Calculated properties

We ran HISS on the (101) face of W4Pt5Cu (space group P4/mmm) (10.8 Å film) and found that its density of states within about 0.2 eV of the Fermi level is 0.451 states/eV per atom.